Simulation summary

Compound; Space group; Case; Theory; Remark; net spin moment [μB per atom]; measured
fcc Fe; #225; -1.5% uniaxial strain along [110], other dimensions held; AM05; -; 1.22; Fe (fcc, Fm-3m): saturation moment per atom = 2.5 μB (film, metastable fcc, epitaxial, high-spin, lattice constant 3.65 A)
Mn₄NbGa₃; #139; -; r²SCAN; -; 1.51; -
CrPt₂In; #123; -; r2SCAN+SOC; -; 0.00; -
RbNiF₆; #166; -; GGA-PBEsol; -; 0.12; -
Fe₅Pt₂PdNi₂; #123; -; GGA-PBEsol; -; 1.61; -
FeCoSi; #62; -; N12; -; 0.22; -
EuCa₆; #148; +1.2% biaxial strain in the (0001) plane; HSE; -; 1.19; -
Ni2SiO4; Fd-3m; +3% biaxial strain in the (001) plane, other dimensions held; HSE; -; 0.57; -
Cr₄ZrSe₈; #164; +2.25% biaxial strain in the (0001) plane; PBEsol+SOC; -; 0.84; -
Fe₇GaAl₄; #164; -; HISS; -; 1.53; -
Co₄Pd₃Cu; #71; -; r²SCAN; -; 1.06; -
MnAl; Pm-3m; +1.5% uniaxial strain along [111]; GGA-PBEsol; -; 0.93; -
CuTa2O6; P42/mnm; -1.5% uniaxial strain along [110]; r²SCAN; -; 0.11; -
PuGe₃; #221; -; GGA-PBEsol; not the ground state; 1.20; -
FeAg₂; #62; on the lattice of FePd2; DFT-LDA; -; 0.86; -
IrCo₅Pt₂; #38; -; HSE12; -; 1.54; -
LaCe₂In₂; #44; +1.6% uniaxial strain along [100], other dimensions held; r²SCAN; -; 0.40; -
Fe₃Pd₂Ni; #74; +1.6% biaxial strain in the (001) plane, other dimensions held; r²SCAN; -; 1.77; -
Cu₃FePdNi₃; #99; -; HSE; doubtful: the cell isn't fully relaxed; 0.80; -
NpSi₃; #123; +2.4% biaxial strain in the (001) plane; PBEsol+D3(BJ); -; 0.00; -
TiNb₂Mn₃; #123; -; GGA-PBEsol; -; 0.00; -
Mn3Co3Ni2; Immm; +2% biaxial strain in the (100) plane; HSE; -; 2.11; -
Mn₂Zr₂CSn₂; #139; -; HSE; -; 1.08; -
paramontroseite VO₂; -; +2% uniaxial strain along [001]; GGA-PBEsol; -; 0.33; -